Computed values

Calculations on S on O's site next to interstitial H in monoclinic HfO2 [P21/c] (on the O site with 3 Hf neighbours at a mean 2.08 Å, net spin 0 μB at charge +1 and 1 μB at charge 0) with HISS (remark: one charge is never the lowest (negative U); the host also self-traps holes; such values missed their lab check) yield a vertical photoluminescence energy for hole capture at charge 0 of 5.04 eV. Calculations on the complex formed by Ti incorporated on the Si sublattice and a H interstitial (Ti_Si–Hᵢ) in 4H-SiC [P6₃mc] (quasi-cubic Si site, spin moment 0 μB in charge state +1 and 1 μB in charge state 0) with HISS (remark: one charge is never the lowest (negative U); such values missed their lab check) yield a vertical PL energy, conduction band electron captured by the defect at q = +1 of 0.79 eV, a vertical electron photoionization energy of the defect in charge state 0 of 2.21 eV, a vertical photoluminescence energy for hole capture at charge 0 of 1.47 eV and a vertical optical transition energy for hole ionization at q = +1 of 2.89 eV.